Relaxed structures from a DFT study of these cases:
- an O vacancy with added H and F near the interface of Si4O5N2 on Si(001)
- an O vacancy near the interface of Si4O5N2 on Si(001)

They can include metastable forms and reference structures, such as a clean host or a free molecule. Learned potentials proposed many of the starting structures, and made any amorphous part.

A periodic cell (FH7N22O53Si154, charge +2), relaxed in r2SCAN:
237
Lattice="11.5491 0 0 0 11.5491 0 -0.5436 -0.5228 28.8671" pbc="T T T"
O 10.909 7.296 0.171
O 0.392 11.337 0.317
O 3.304 11.318 0.349
Si 10.296 11.412 0.49
Si 2.193 3.54 0.635
Si 9.292 3.84 0.586
O 5.148 6.011 0.603
Si 4.949 11.246 0.63
Si 4.57 7.522 0.661
Si 5.201 3.271 0.822
Si 9.462 7.437 1.003
Si 2.266 7.577 1.013
Si 1.841 11.341 1.128
Si 9.553 1.779 1.817
O 5.543 8.059 1.857
Si 5.466 5.221 2.042
Si 1.78 5.509 2.015
Si 9.537 9.571 1.958
Si 5.486 1.451 2.145
Si 1.828 1.823 2.239
Si 9.361 5.511 2.242
Si 5.527 9.649 2.302
Si 1.81 9.403 2.388
Si 7.581 1.71 3.269
Si 11.343 1.85 3.411
Si 11.393 5.546 3.421
Si 7.377 5.599 3.426
Si 7.61 9.646 3.396
Si 3.633 5.542 3.499
Si 11.322 9.453 3.509
Si 3.692 1.712 3.629
Si 3.674 9.557 3.748
Si 7.489 3.641 4.736
Si 7.489 7.603 4.707
Si 7.576 -0.075 4.825
Si 11.351 7.486 4.803
Si 11.355 11.439 4.788
Si 3.688 3.674 4.916
Si 11.367 3.694 4.863
Si 3.69 7.492 4.869
Si 3.638 11.437 5.061
Si 9.4 7.524 6.127
Si 1.736 3.675 6.234
Si 5.635 3.664 6.212
Si 9.404 3.695 6.162
Si 1.726 7.526 6.178
Si 5.629 7.547 6.179
Si 5.655 11.419 6.231
Si 9.467 11.435 6.199
Si 1.657 11.429 6.256
Si 5.64 5.618 7.547
Si 9.415 5.623 7.536
Si 1.706 9.462 7.529
Si 9.443 9.462 7.503
Si 1.716 1.775 7.613
Si 5.62 1.765 7.596
Si 9.445 1.788 7.572
Si 1.739 5.62 7.572
Si 5.613 9.466 7.55
Si 3.672 1.755 8.919
Si 7.528 1.771 8.948
Si 3.691 5.629 8.909
Si 7.525 5.627 8.942
Si 11.348 5.631 8.919
Si 3.643 9.483 8.865
Si 7.535 9.463 8.904
Si 11.351 9.473 8.896
Si 11.354 1.78 8.955
Si -0.18 -0.17 10.293
Si 3.657 -0.176 10.267
Si 7.525 -0.176 10.286
Si -0.181 3.698 10.288
Si 3.682 3.679 10.259
Si 7.523 3.695 10.286
Si -0.179 7.579 10.271
Si 3.656 7.586 10.25
Si 7.531 7.562 10.292
Si 5.57 -0.171 11.625
Si 9.444 -0.16 11.649
Si 1.763 3.662 11.626
Si 5.591 3.695 11.634
Si 9.443 3.666 11.629
Si 1.743 7.554 11.65
Si 5.568 7.642 11.618
Si 9.466 7.589 11.64
Si 1.756 -0.175 11.663
Si 9.506 5.617 12.898
Si 5.523 5.69 12.885
Si 5.591 1.738 12.976
Si 9.417 1.749 13.015
Si 1.74 1.752 13.03
Si 1.75 5.584 12.963
Si 1.798 9.461 13.063
Si 5.633 9.526 13.083
Si 9.422 9.497 13.054
Si 7.517 5.786 14.061
Si -0.163 5.448 14.32
Si 3.647 5.661 14.347
Si -0.213 1.683 14.379
Si 7.48 1.724 14.376
Si 3.695 1.778 14.365
Si -0.172 9.452 14.358
Si 3.716 9.49 14.488
Si 7.546 9.632 14.516
Si 7.319 3.859 15.281
Si -0.146 7.416 15.556
Si 7.53 7.562 15.604
Si 3.683 3.728 15.718
Si -0.216 -0.226 15.796
Si 3.737 -0.085 15.808
Si 11.204 3.546 15.804
Si 3.805 7.504 15.846
Si 7.619 -0.008 16.052
Si 9.027 3.866 16.771
Si 5.638 4.436 16.83
Si 9.47 7.109 16.818
Si 1.733 7.735 16.833
Si 1.731 0.012 17.039
H 1.726 1.694 16.994
Si 1.722 3.351 16.971
Si 5.804 6.794 16.978
Si 5.583 -0.023 17.302
N 9.27 5.441 17.408
Si 9.667 -0.045 17.49
H 1.58 9.076 17.505
O 8.295 2.761 17.797
O 5.351 10.101 18.15
N 5.648 1.339 18.44
O 6.041 3.947 18.371
O 10.25 1.13 18.512
O 1.986 3.621 18.547
O 6.275 6.96 18.533
N 9.813 7.623 18.454
O 9.485 10.22 18.464
Si 6.899 2.589 18.635
Si 9.691 5.982 18.962
Si 1.835 -0.059 19.442
O 11.096 5.348 19.444
O 3.343 8.696 19.446
Si 9.389 8.933 19.454
Si 4.425 9.93 19.492
N 3.56 -0.109 19.588
Si 4.547 1.304 19.818
Si 7.134 7.043 19.918
Si 10.843 1.35 20.032
N 1.033 1.478 19.958
N 7.795 8.647 20.012
O 7.409 2.298 20.127
Si 1.934 3.009 20.075
N 8.474 5.9 20.132
N 1.179 10.045 20.201
O 1.302 7.073 20.451
Si 2.06 8.541 20.462
N 3.489 2.497 20.602
O 7.547 -0.327 20.802
Si 0.427 5.678 20.772
O 10.34 9.066 20.809
O 5.395 9.67 20.753
O 10.53 0.035 20.899
O 10.149 2.543 20.88
O 1.346 4.297 20.947
H 6.129 6.823 20.957
Si 6.996 9.722 21.066
Si 7.061 1.16 21.256
Si -0.181 10.261 21.26
N 5.377 1.131 21.359
Si 9.018 5.641 21.747
F 2.63 8.641 21.926
N 10.766 5.878 22.014
H 2.92 0.483 22.099
Si 3.895 1.579 22.108
O 8.636 4.152 22.248
Si 9.27 2.671 22.274
O 8.025 1.633 22.459
O 8.097 6.705 22.546
O 7.277 9.257 22.599
O 0.402 10.46 22.757
Si 7.216 7.806 23.332
O 5.634 7.407 23.387
O 10.218 2.415 23.546
O 3.961 2.027 23.666
Si 10.977 6.171 23.717
H 1.26 4.721 23.764
O 10.816 7.757 24.06
Si 0.987 10.916 24.235
H 7.075 4.376 24.335
N 0.871 5.47 24.321
O 2.511 -0.069 24.377
O 9.652 5.546 24.44
O 3.23 8.071 24.397
Si 4.707 7.494 24.715
O 0.085 0.593 24.762
Si 3.581 1.025 24.94
N 7.841 7.743 24.925
Si 10.472 1.685 24.969
N 7.118 4.942 25.17
N 0.88 9.486 25.156
Si 8.392 6.077 25.319
Si 10.903 8.758 25.344
O 4.91 0.253 25.443
O 4.604 6.006 25.389
O 9.79 9.924 25.417
O 9.177 0.927 25.579
Si 2.197 8.504 25.582
N 5.385 8.604 25.843
O 10.912 2.836 25.997
Si 1.353 5.554 25.983
Si 7.065 8.821 26.047
N 7.272 10.541 26.032
O 3.026 1.946 26.146
Si 5.742 5.129 26.172
Si 8.897 11.019 26.23
O 1.797 7.082 26.256
O 2.48 4.47 26.405
Si 5.937 -0.094 26.668
O 10.86 7.917 26.719
O 2.961 9.385 26.691
N 5.104 3.656 26.797
N 8.874 6.137 26.946
Si 3.406 3.284 27.014
N 0.011 5.263 27.029
Si 4.459 9.092 27.189
O 6.498 1.283 27.315
Si -0.404 3.633 27.371
O 6.295 6.016 27.428
Si 10.457 6.514 27.432
O 7.468 8.368 27.562
O 9.239 11.023 27.824
Si 6.09 2.741 27.925
Si 7.628 6.779 27.948
N 5.108 10.528 27.902
O 0.731 2.816 28.174
O 4.382 7.881 28.24
O 9.927 3.63 28.405
O 7.45 3.433 28.465
H 1.197 7.317 28.533
N 3.195 2.976 28.735

A periodic cell (FH7N22O53Si154), relaxed in r2SCAN:
237
Lattice="11.5491 0 0 0 11.5491 0 -0.5436 -0.5228 28.8671" pbc="T T T"
O 10.908 7.297 0.17
O 0.394 11.338 0.304
O 3.303 11.317 0.335
Si 10.298 11.411 0.496
Si 2.192 3.545 0.641
Si 9.293 3.837 0.592
O 5.144 6.015 0.6
Si 4.946 11.242 0.636
Si 4.566 7.526 0.664
Si 5.198 3.274 0.831
Si 9.464 7.441 1.011
Si 2.266 7.584 1.022
Si 1.843 11.342 1.126
Si 9.555 1.778 1.818
O 5.542 8.06 1.857
Si 5.464 5.226 2.044
Si 1.782 5.515 2.012
Si 9.545 9.575 1.964
Si 5.482 1.448 2.142
Si 1.83 1.82 2.231
Si 9.364 5.513 2.243
Si 5.527 9.653 2.299
Si 1.814 9.417 2.39
Si 7.578 1.712 3.27
Si 11.348 1.85 3.415
Si 7.377 5.602 3.427
Si 11.397 5.551 3.426
Si 7.611 9.647 3.398
Si 3.635 5.551 3.503
Si 11.331 9.45 3.519
Si 3.689 1.717 3.632
Si 3.683 9.561 3.752
Si 7.489 3.644 4.738
Si 7.489 7.604 4.712
Si 7.575 -0.071 4.828
Si 11.349 7.489 4.812
Si 11.355 11.443 4.792
Si 3.688 3.68 4.914
Si 11.373 3.698 4.858
Si 3.689 7.502 4.875
Si 3.636 11.446 5.062
Si 9.401 7.521 6.138
Si 9.468 -0.11 6.204
Si 1.737 3.678 6.237
Si 5.633 3.669 6.214
Si 9.41 3.698 6.161
Si 1.727 7.526 6.189
Si 5.63 7.547 6.188
Si 5.653 11.426 6.236
Si 1.66 11.432 6.263
Si 9.412 5.62 7.545
Si 1.702 9.467 7.538
Si 9.438 9.466 7.51
Si 1.716 1.783 7.62
Si 5.62 1.776 7.602
Si 9.448 1.799 7.574
Si 1.737 5.621 7.581
Si 5.641 5.618 7.557
Si 5.61 9.471 7.554
Si 3.672 1.761 8.928
Si 3.69 5.629 8.92
Si 11.348 5.628 8.93
Si 3.642 9.488 8.872
Si 7.534 9.468 8.909
Si 11.35 9.476 8.904
Si 7.533 1.784 8.95
Si 11.355 1.784 8.965
Si 7.527 5.617 8.953
Si -0.183 -0.164 10.303
Si 3.655 -0.169 10.274
Si 7.522 -0.157 10.279
Si -0.182 3.7 10.307
Si 3.681 3.683 10.278
Si 7.524 3.695 10.319
Si -0.181 7.581 10.278
Si 3.653 7.59 10.259
Si 7.524 7.558 10.289
Si 5.581 -0.166 11.623
Si 9.433 -0.155 11.649
Si 1.762 3.669 11.649
Si 5.573 7.636 11.618
Si 9.456 7.587 11.637
Si 1.758 -0.178 11.672
Si 5.585 3.696 11.664
Si 9.453 3.672 11.665
Si 1.74 7.56 11.661
Si 9.519 5.637 12.928
Si 5.508 5.699 12.913
Si 1.743 1.748 13.043
Si 5.575 1.726 13
Si 9.432 1.741 13.04
Si 1.747 5.595 12.985
Si 9.412 9.5 13.035
Si 1.796 9.468 13.078
Si 5.634 9.53 13.068
Si 7.515 5.799 14.069
Si -0.203 9.428 14.34
Si -0.193 1.69 14.412
Si 7.479 1.731 14.381
Si 3.681 1.774 14.404
Si -0.154 5.508 14.364
Si 3.635 5.694 14.383
Si 3.751 9.457 14.472
Si 7.545 9.618 14.507
Si 7.317 3.869 15.287
Si -0.057 7.481 15.619
Si 7.523 7.561 15.629
Si 3.656 3.745 15.729
Si -0.216 -0.259 15.786
Si 3.719 -0.132 15.809
Si 11.239 3.575 15.812
Si 3.68 7.546 15.891
Si 7.612 -0.015 16.043
Si 9.047 3.869 16.753
Si 5.624 4.456 16.82
Si 9.51 7.12 16.793
H 1.771 1.731 17.01
Si 1.734 3.257 16.998
Si 5.737 6.827 16.958
Si 1.728 11.074 17.041
Si 1.69 7.694 17.216
H 1.715 9.402 17.238
Si 5.575 -0.031 17.294
N 9.287 5.444 17.396
Si 9.664 -0.06 17.47
O 8.298 2.771 17.787
O 5.38 10.109 18.179
N 5.644 1.345 18.428
O 6.041 3.957 18.364
O 10.229 1.117 18.503
O 6.25 6.966 18.521
N 9.808 7.619 18.456
O 9.483 10.216 18.465
Si 6.898 2.598 18.614
O 1.975 3.67 18.568
Si 9.689 5.981 18.949
Si 1.831 -0.1 19.401
Si 9.39 8.925 19.447
O 11.081 5.338 19.463
O 3.384 8.692 19.477
Si 4.441 9.937 19.51
N 3.559 -0.11 19.585
Si 4.541 1.307 19.799
N 1.038 1.452 19.91
Si 7.121 7.043 19.89
Si 10.851 1.329 20.005
N 7.793 8.643 20.009
O 7.411 2.297 20.109
Si 1.923 2.998 20.055
N 8.463 5.899 20.122
N 1.185 10.014 20.209
Si 2.064 8.501 20.44
O 1.317 7.027 20.547
N 3.478 2.49 20.6
O 7.56 -0.328 20.804
Si 0.421 5.647 20.786
O 10.33 9.058 20.815
O 5.405 9.69 20.782
O 10.548 0.023 20.892
O 10.161 2.52 20.872
H 6.134 6.826 20.949
O 1.315 4.251 20.977
Si 7.007 9.72 21.064
Si 7.061 1.16 21.235
Si -0.172 10.242 21.25
N 5.379 1.135 21.345
Si 9.008 5.629 21.73
F 2.639 8.635 21.911
N 10.749 5.859 22.022
H 2.929 0.464 22.098
Si 3.892 1.569 22.09
O 8.636 4.137 22.235
Si 9.275 2.657 22.255
O 8.023 1.629 22.445
O 8.091 6.676 22.562
O 7.296 9.248 22.6
O 0.391 10.452 22.761
Si 7.22 7.797 23.325
O 5.634 7.408 23.388
O 10.211 2.405 23.542
O 3.957 2.019 23.654
H 1.31 4.78 23.732
Si 10.964 6.161 23.714
O 10.801 7.749 24.06
Si 0.983 10.909 24.228
H 7.075 4.374 24.339
N 0.861 5.467 24.323
O 2.505 -0.073 24.382
O 3.227 8.064 24.398
O 9.654 5.535 24.462
Si 4.707 7.494 24.714
O 0.082 0.586 24.765
Si 3.579 1.025 24.93
N 7.836 7.739 24.926
Si 10.47 1.68 24.964
N 7.117 4.939 25.177
N 0.877 9.478 25.154
Si 8.389 6.076 25.324
Si 10.899 8.751 25.34
O 4.908 0.253 25.439
O 4.606 6.006 25.39
O 9.787 9.919 25.421
O 9.176 0.922 25.581
Si 2.194 8.498 25.581
N 5.382 8.605 25.842
O 10.91 2.829 25.995
Si 1.348 5.551 25.981
Si 7.062 8.82 26.045
N 7.269 10.542 26.031
O 3.029 1.949 26.138
Si 5.741 5.128 26.177
Si 8.895 11.016 26.235
O 1.799 7.077 26.259
O 2.479 4.469 26.401
Si 5.931 -0.094 26.668
O 10.86 7.912 26.716
O 2.959 9.383 26.686
N 5.102 3.657 26.801
Si 3.405 3.283 27.018
N 0.006 5.26 27.026
N 8.869 6.139 26.952
Si 4.457 9.093 27.19
O 6.491 1.285 27.312
Si -0.407 3.628 27.37
O 6.295 6.018 27.43
Si 10.454 6.511 27.433
O 7.464 8.37 27.561
O 9.233 11.02 27.827
Si 6.086 2.741 27.935
N 5.106 10.528 27.899
Si 7.627 6.782 27.956
O 0.733 2.818 28.173
O 4.38 7.878 28.236
O 9.922 3.626 28.398
O 7.451 3.429 28.466
H 1.2 7.322 28.539
N 3.193 2.977 28.733

A periodic cell (FH7N22O53Si154, charge +1, net moment 1 μB), relaxed in r2SCAN:
237
Lattice="11.5491 0 0 0 11.5491 0 -0.5436 -0.5228 28.8671" pbc="T T T"
O 10.904 7.298 0.175
O 0.388 11.34 0.319
O 3.302 11.322 0.353
Si 10.292 11.416 0.494
Si 2.188 3.542 0.635
Si 9.288 3.843 0.589
O 5.144 6.012 0.607
Si 4.947 11.25 0.631
Si 4.571 7.525 0.662
Si 5.193 3.272 0.822
Si 9.458 7.441 1.008
Si 2.268 7.576 1.018
Si 1.838 11.342 1.131
Si 9.552 1.782 1.823
O 5.551 8.064 1.851
Si 5.465 5.222 2.047
Si 1.783 5.51 2.025
Si 9.538 9.574 1.966
Si 5.486 1.453 2.149
Si 1.825 1.825 2.241
Si 9.362 5.516 2.247
Si 5.529 9.652 2.303
Si 1.81 9.404 2.391
Si 7.581 1.711 3.276
Si 11.344 1.851 3.418
Si 11.395 5.545 3.429
Si 7.378 5.595 3.433
Si 7.61 9.646 3.403
Si 3.636 5.539 3.508
Si 11.325 9.451 3.515
Si 3.69 1.714 3.631
Si 3.677 9.553 3.749
Si 7.491 3.639 4.748
Si 7.491 7.602 4.716
Si 7.579 -0.075 4.833
Si 11.352 7.488 4.814
Si 11.359 11.437 4.794
Si 3.692 3.672 4.928
Si 11.371 3.694 4.87
Si 3.693 7.494 4.88
Si 3.638 11.435 5.061
Si 9.403 7.521 6.138
Si 1.74 3.67 6.244
Si 5.639 3.657 6.225
Si 9.41 3.688 6.172
Si 1.73 7.523 6.189
Si 5.634 7.544 6.191
Si 5.654 11.417 6.231
Si 9.473 11.432 6.202
Si 1.662 11.426 6.262
Si 9.418 5.619 7.544
Si 1.711 9.462 7.541
Si 9.446 9.464 7.512
Si 1.722 1.77 7.623
Si 5.623 1.756 7.607
Si 9.454 1.781 7.579
Si 1.742 5.617 7.582
Si 5.642 5.614 7.558
Si 5.614 9.47 7.558
Si 3.677 1.742 8.932
Si 3.695 5.624 8.92
Si 11.352 5.623 8.927
Si 3.649 9.484 8.878
Si 7.539 9.474 8.909
Si 11.356 9.472 8.905
Si 7.539 1.742 8.951
Si 11.362 1.767 8.966
Si 7.532 5.619 8.951
Si -0.171 -0.177 10.313
Si 3.661 -0.181 10.291
Si 7.529 -0.181 10.322
Si -0.172 3.689 10.294
Si 3.683 3.67 10.266
Si 7.526 3.669 10.276
Si -0.169 7.575 10.275
Si 3.661 7.584 10.258
Si 7.533 7.57 10.281
Si 9.442 3.637 11.62
Si 1.768 3.653 11.64
Si 5.604 3.669 11.627
Si 5.586 7.648 11.612
Si 9.465 7.596 11.63
Si 1.762 -0.186 11.691
Si 5.571 -0.183 11.664
Si 9.461 -0.177 11.685
Si 1.75 7.549 11.661
Si 9.492 5.607 12.846
Si 5.551 5.679 12.841
Si 5.571 1.739 13.009
Si 9.448 1.745 13.044
Si 1.761 5.579 12.97
Si 1.744 1.745 13.052
Si 1.806 9.448 13.086
Si 5.615 9.506 13.119
Si 9.458 9.474 13.086
Si 7.527 5.776 14.049
Si -0.208 5.445 14.267
Si 3.714 5.65 14.302
Si -0.187 1.691 14.436
Si 7.49 1.72 14.376
Si 3.676 1.78 14.42
Si -0.142 9.397 14.42
Si 3.709 9.441 14.539
Si 7.558 9.617 14.52
Si 7.338 3.854 15.28
Si -0.093 7.353 15.582
Si 7.54 7.546 15.605
Si 3.641 3.764 15.72
Si -0.185 -0.249 15.812
Si 3.714 -0.114 15.822
Si -0.267 3.595 15.821
Si 3.741 7.442 15.871
Si 7.626 -0.013 16.049
Si 9.07 3.862 16.755
Si 5.633 4.431 16.798
Si 9.502 7.089 16.801
Si 1.737 6.723 16.912
Si 1.727 4.283 17.022
Si 5.782 6.784 16.953
Si 1.731 0.141 17.061
H 1.714 1.64 17.065
Si 5.577 -0.027 17.288
N 9.281 5.431 17.419
Si 9.681 -0.042 17.482
O 8.307 2.758 17.775
H 1.538 7.312 18.249
O 5.357 10.106 18.156
O 6.049 3.946 18.345
N 5.653 1.34 18.423
N 9.802 7.63 18.445
O 10.246 1.132 18.514
O 1.997 3.686 18.533
O 6.269 6.952 18.514
O 9.472 10.231 18.464
Si 6.907 2.589 18.607
Si 9.694 5.994 18.963
Si 1.827 -0.049 19.413
O 3.326 8.716 19.439
Si 9.381 8.939 19.442
O 11.113 5.398 19.462
Si 4.415 9.943 19.486
N 3.558 -0.096 19.591
Si 4.541 1.321 19.791
Si 7.125 7.044 19.894
Si 10.853 1.368 20.024
N 1.034 1.505 19.961
Si 1.93 3.043 20.027
N 7.785 8.647 20.005
O 7.414 2.299 20.105
N 8.473 5.908 20.133
N 1.173 10.057 20.211
Si 2.069 8.571 20.488
N 3.486 2.522 20.573
O 1.311 7.101 20.588
O 7.536 -0.326 20.8
Si 0.433 5.695 20.805
O 10.322 9.082 20.805
O 5.384 9.671 20.752
O 10.533 0.058 20.904
O 10.142 2.558 20.874
H 6.129 6.822 20.943
O 1.342 4.31 20.959
Si 6.983 9.722 21.053
Si 7.052 1.167 21.234
Si -0.19 10.273 21.249
N 5.37 1.153 21.342
Si 9.007 5.64 21.744
F 2.694 8.721 21.93
N 10.749 5.873 22.031
H 2.902 0.514 22.085
Si 3.882 1.604 22.076
Si 9.26 2.673 22.26
O 8.622 4.154 22.254
O 8.014 1.636 22.444
O 8.089 6.693 22.565
O 7.267 9.255 22.592
O 0.377 10.455 22.763
Si 7.207 7.808 23.325
O 5.624 7.406 23.391
O 10.2 2.416 23.544
O 3.953 2.037 23.649
Si 10.963 6.169 23.724
H 1.279 4.754 23.75
O 10.803 7.754 24.075
Si 0.975 10.92 24.224
H 7.069 4.385 24.34
N 0.861 5.472 24.328
O 2.5 -0.063 24.371
O 3.218 8.071 24.402
O 9.648 5.543 24.464
Si 4.698 7.499 24.715
O 0.076 0.596 24.765
Si 3.573 1.036 24.917
N 7.828 7.75 24.926
Si 10.462 1.689 24.962
N 7.11 4.948 25.179
N 0.872 9.493 25.159
Si 8.383 6.086 25.322
Si 10.896 8.763 25.349
O 4.899 0.263 25.438
O 4.596 6.014 25.399
O 9.781 9.927 25.426
O 9.171 0.933 25.587
Si 2.186 8.509 25.584
N 5.375 8.612 25.843
O 10.905 2.838 25.995
Si 1.344 5.56 25.985
Si 7.056 8.827 26.045
N 7.263 10.549 26.033
O 3.022 1.956 26.131
Si 5.735 5.137 26.178
Si 8.888 11.025 26.234
O 1.788 7.088 26.262
O 2.473 4.478 26.415
Si 5.925 -0.086 26.66
O 10.855 7.928 26.73
O 2.951 9.389 26.695
N 5.097 3.664 26.803
Si 3.4 3.286 27.01
N 0.001 5.269 27.031
N 8.864 6.15 26.952
Si 4.45 9.098 27.188
O 6.488 1.289 27.312
Si -0.414 3.637 27.367
O 6.288 6.021 27.437
Si 10.449 6.521 27.434
O 7.454 8.377 27.564
O 9.229 11.027 27.83
Si 6.082 2.745 27.927
N 5.099 10.535 27.899
Si 7.62 6.79 27.953
O 0.721 2.824 28.177
O 4.376 7.886 28.24
O 9.916 3.631 28.4
O 7.441 3.434 28.474
H 1.198 7.31 28.537
N 3.188 2.973 28.733

A periodic cell (FH7N22O53Si154, charge +1, net moment 1 μB), relaxed in r2SCAN:
237
Lattice="11.5491 0 0 0 11.5491 0 -0.5436 -0.5228 28.8671" pbc="T T T"
O 10.908 7.292 0.176
O 0.392 11.337 0.32
O 3.305 11.32 0.353
Si 10.294 11.413 0.492
Si 2.191 3.538 0.629
Si 9.292 3.838 0.592
O 5.144 6.012 0.608
Si 4.95 11.245 0.632
Si 4.572 7.524 0.666
Si 5.2 3.269 0.823
Si 9.461 7.438 1.007
Si 2.268 7.584 1.018
Si 1.841 11.342 1.131
Si 9.552 1.779 1.824
O 5.542 8.061 1.864
Si 5.464 5.222 2.048
Si 1.781 5.513 2.013
Si 9.537 9.573 1.966
Si 5.486 1.451 2.15
Si 1.825 1.826 2.239
Si 9.361 5.515 2.247
Si 5.526 9.652 2.31
Si 1.81 9.409 2.398
Si 7.58 1.714 3.275
Si 11.344 1.853 3.416
Si 7.376 5.601 3.43
Si 11.396 5.551 3.423
Si 7.609 9.651 3.405
Si 3.631 5.545 3.501
Si 11.323 9.458 3.519
Si 3.689 1.717 3.63
Si 3.675 9.561 3.758
Si 7.488 3.647 4.743
Si 7.487 7.606 4.716
Si 7.575 -0.067 4.836
Si 11.349 7.491 4.814
Si 11.353 11.446 4.8
Si 3.684 3.68 4.919
Si 11.37 3.702 4.862
Si 3.689 7.497 4.881
Si 3.636 11.445 5.069
Si 9.399 7.527 6.138
Si 9.465 -0.101 6.21
Si 1.735 3.681 6.238
Si 5.63 3.673 6.212
Si 9.409 3.702 6.162
Si 1.725 7.531 6.189
Si 5.63 7.55 6.191
Si 5.653 11.434 6.241
Si 1.657 -0.109 6.268
Si 9.413 5.623 7.544
Si 1.705 9.471 7.54
Si 9.438 9.472 7.509
Si 1.715 1.79 7.625
Si 5.615 1.787 7.605
Si 9.447 1.808 7.579
Si 1.735 5.623 7.581
Si 5.635 5.619 7.557
Si 5.609 9.478 7.555
Si 3.67 1.772 8.933
Si 7.529 1.801 8.949
Si 3.687 5.634 8.92
Si 7.524 5.616 8.949
Si 11.345 5.633 8.928
Si 3.643 9.496 8.874
Si 7.532 9.478 8.907
Si 11.347 9.485 8.902
Si 11.354 1.795 8.967
Si -0.182 -0.155 10.299
Si 3.654 -0.158 10.274
Si 7.518 -0.139 10.267
Si -0.181 3.709 10.311
Si 3.676 3.693 10.284
Si 7.521 3.703 10.332
Si -0.182 7.586 10.27
Si 3.65 7.594 10.254
Si 7.52 7.558 10.272
Si 5.582 -0.148 11.617
Si 9.426 -0.132 11.634
Si 5.575 7.638 11.605
Si 9.449 7.59 11.62
Si 1.755 -0.162 11.671
Si 1.759 3.679 11.659
Si 5.577 3.702 11.679
Si 9.457 3.679 11.676
Si 1.737 7.573 11.655
Si 5.499 5.714 12.916
Si 9.525 5.652 12.928
Si 5.561 1.731 13.017
Si 1.742 1.757 13.05
Si 1.745 5.615 12.983
Si 5.646 9.536 13.037
Si 9.384 9.514 12.991
Si 9.443 1.744 13.053
Si 1.792 9.48 13.066
Si 7.516 5.804 14.068
Si -0.245 9.476 14.288
Si -0.18 1.691 14.438
Si 7.48 1.733 14.384
Si 3.665 1.768 14.433
Si -0.146 5.529 14.378
Si 3.625 5.713 14.393
Si 3.775 9.494 14.436
Si 7.541 9.627 14.495
Si 7.317 3.874 15.285
Si -0.113 7.546 15.574
Si 7.525 7.571 15.62
Si 3.643 3.762 15.724
Si -0.182 -0.272 15.801
Si 3.664 -0.151 15.836
Si -0.299 3.594 15.816
Si 3.739 7.595 15.871
Si 7.603 -0.018 16.038
Si 9.05 3.876 16.755
Si 5.617 4.451 16.816
Si 9.501 7.133 16.811
Si 1.708 8.241 16.91
H 1.786 1.754 17.002
Si 1.739 3.251 17.008
Si 5.758 6.821 16.969
Si 1.717 10.702 17.051
Si 5.553 -0.05 17.286
N 9.296 5.454 17.395
Si 9.668 -0.074 17.461
O 8.292 2.778 17.779
H 1.47 7.584 18.215
O 5.375 10.079 18.164
N 5.641 1.326 18.419
O 6.029 3.942 18.354
O 10.213 1.11 18.491
O 6.271 6.952 18.524
N 9.828 7.622 18.463
O 9.482 10.206 18.461
Si 6.891 2.584 18.607
O 1.981 3.681 18.574
Si 9.709 5.981 18.955
Si 1.83 -0.166 19.367
O 11.108 5.348 19.459
O 3.376 8.664 19.491
Si 9.395 8.925 19.457
Si 4.439 9.912 19.501
N 3.559 -0.137 19.567
Si 4.537 1.281 19.793
N 1.047 1.414 19.857
Si 7.136 7.03 19.899
Si 10.861 1.309 19.984
Si 1.924 2.968 20.042
N 7.798 8.631 20.009
O 7.409 2.284 20.099
N 8.482 5.891 20.123
N 1.205 9.98 20.265
Si 2.093 8.489 20.509
N 3.476 2.463 20.593
O 1.348 7.01 20.562
O 7.562 -0.343 20.797
Si 0.44 5.627 20.795
O 10.328 9.05 20.826
O 5.406 9.669 20.771
O 10.561 0.006 20.875
O 10.179 2.502 20.859
H 6.143 6.805 20.95
O 1.312 4.218 20.978
Si 7.007 9.708 21.061
Si 7.064 1.147 21.227
N 5.381 1.113 21.337
Si -0.169 10.23 21.27
Si 9.022 5.617 21.733
N 10.763 5.85 22.026
F 2.691 8.604 21.965
H 2.935 0.438 22.097
Si 3.894 1.547 22.084
Si 9.29 2.638 22.241
O 8.655 4.121 22.229
O 8.034 1.615 22.431
O 8.097 6.66 22.564
O 7.294 9.234 22.597
O 0.367 10.452 22.79
Si 7.223 7.784 23.324
O 5.637 7.396 23.392
O 10.224 2.383 23.531
O 3.961 2.003 23.648
Si 10.973 6.152 23.718
H 1.303 4.752 23.75
O 10.811 7.739 24.068
Si 0.98 10.906 24.247
H 7.079 4.366 24.341
N 0.87 5.46 24.33
O 2.507 -0.084 24.388
O 3.229 8.057 24.415
O 9.661 5.526 24.463
Si 4.71 7.487 24.718
O 0.092 0.586 24.799
Si 3.582 1.016 24.926
N 7.841 7.73 24.926
Si 10.469 1.675 24.963
N 7.122 4.93 25.179
N 0.879 9.474 25.171
Si 8.395 6.067 25.323
Si 10.902 8.744 25.345
O 4.91 0.246 25.444
O 4.608 5.999 25.396
O 9.789 9.912 25.424
O 9.173 0.918 25.575
Si 2.196 8.494 25.595
N 5.387 8.598 25.846
O 10.889 2.835 25.995
Si 1.352 5.547 25.987
Si 7.068 8.812 26.043
N 7.273 10.534 26.034
O 3.033 1.943 26.135
Si 5.746 5.122 26.177
Si 8.897 11.012 26.23
O 1.798 7.073 26.273
O 2.482 4.465 26.411
Si 5.937 -0.1 26.666
O 10.857 7.909 26.726
O 2.962 9.376 26.703
N 5.106 3.65 26.801
Si 3.409 3.276 27.01
N 0.01 5.256 27.035
N 8.872 6.129 26.954
Si 4.464 9.087 27.191
O 6.498 1.277 27.317
Si -0.41 3.626 27.368
O 6.296 6.008 27.435
Si 10.456 6.506 27.436
O 7.469 8.363 27.561
O 9.238 11.023 27.826
Si 6.091 2.735 27.928
N 5.11 10.525 27.905
Si 7.628 6.776 27.951
O 0.731 2.809 28.167
O 4.393 7.878 28.245
O 9.93 3.625 28.414
O 7.452 3.425 28.468
H 1.197 7.33 28.539
N 3.195 2.968 28.732
